DFT results

formula & space group & case & functional & remark & result \\
\hline
intermetallic Au₂Ag & Pnma, No. 62 & neutral Ag-on-Au antisite (site 2 of 2), 24 atoms/cell & r2SCAN & - & near-Fermi-level density of states (DOS, window half-width ≈ 0.4 eV) 0.248 states/eV per atom \\
intermetallic ScPt₂Zn₃ & P6/mmm, No. 191 & neutral Sc vacancy, 36 atoms/cell & r2SCAN & - & average outward relaxation of the first-neighbor shell around the defect 0.033 Å; largest host-atom relaxation distance 0.043 Å \\
intermetallic Sr₂Au₃Zn₄Al & P-4m2, No. 115 & neutral native Au interstitial, 30-atom cell, μ_i = μ_i(pure element) & AM05 & doubtful: it includes the strain energy of another functional's geometry & energy of formation 0.5 eV \\
copper aluminum fluoride CuAlF₆ & R-3, No. 148 & (11-20) face, 9.7 Å thin film & PBEsol & - & surface energy γ 0.7 J m⁻² \\
3R-ScCuO₂(11-20) surface & - & 8.0 Å thin film & vdW-DF3-opt2 & - & VBM depth below vacuum 4.6 eV \\
PbCd₅S₃Te₃ & Cm, No. 8 & neutral Cd vacancy (site 4 of 5), 36-atom cell, μ_i = μ_i(pure element) & rev-vdW-DF2 & doubtful: it includes the strain energy of another functional's geometry & energy of formation 1.8 eV \\
inverse perovskite Ti₃InN & - & Rh-on-Ti substitution, site fraction 1/24 & r2SCAN & doubtful: the moment doesn't fit the electron count, so bands are partly filled on this k-mesh & theoretical occupied-unoccupied gap 0.000 eV \\
intermetallic Ru₂Pt₃(10-11) surface & R-3m, No. 166 & 9.4 Å thin film & optB88-vdW & - & near-Fermi-level density of states (DOS, window half-width ≈ 0.2 eV) 1.333 states/eV per atom \\